DFT results

Nb$_2$GaC (10$\bar{1}$0)/InGaSb$_2$ (100) [zincblende (110)] was studied in r2SCAN+rVV10 with HSE06 band edges (remark: this method failed a lab check: a barrier's change between two metals on one substrate), where its electron barrier equals 0.01 eV and its hole barrier equals 0.10 eV.
PbHf0.25Sn0.75O3/BaTi0.25Ge0.75O3 on GdScO3(001) was studied in a dielectric-dependent hybrid with spin–orbit coupling (remark: this method failed a lab check: barrier for electrons), where its electron barrier from the first layer into the second equals -0.656 eV.
Within r2SCAN+rVV10 with HSE06 band edges, ErSb (100)/LiAlSi (110) (remark: this method failed a lab check: a barrier's change between two metals on one substrate; 4f levels left out) is found to have an electron barrier of 0.29 eV and a hole barrier of 0.17 eV.
the K$_x$Ag$_{1-x}$TaO$_3$ (x = 0.5)/Sr$_{0.5}$Pb$_{0.5}$Sn$_{0.25}$Ge$_{0.75}$O$_3$ heterojunction (substrate: Sr$_{0.5}$Pb$_{0.5}$Sn$_{0.25}$Ge$_{0.75}$O$_3$(001)) was studied in a dielectric-dependent hybrid with spin–orbit coupling (remark: this method failed a lab check: barrier for electrons), where its electron barrier from the first layer into the second equals -1.070 eV.
Within r2SCAN+rVV10 with HSE06 band edges, Ir(001) on Mg-ended KMgF3(001) (cubic perovskite structure) is found to have an electron barrier of 5.32 eV.
a vertical ZrSe$_2$/Mo$_x$W$_{1-x}$Te$_2$ (x = 0.25) heterostructure of monolayers was studied in HSE06 with r2SCAN's spin-orbit shift (remark: unreliable, as it has next to no gap), where its calculated lower sheet's gap equals 1.223 eV and its calculated upper sheet's gap equals 1.075 eV.
the Ca$_2$GeO$_4$ (010)/CaCN$_2$ (01$\bar{1}$2) heterojunction was studied in r2SCAN+rVV10 with HSE06 band edges, where its valence offset (film less substrate) equals -2.09 eV and its conduction offset (film less substrate) equals -1.49 eV.
Within r2SCAN+rVV10, AlGaAs$_2$ (100) [zincblende (110)] grown on Ga$_2$AsP (112) [zincblende (110)], fit 4 is found to have a work of separation of 1.97 J/m², a shortest distance across of 2.37 Å and an interface dipole of -0.12 eV.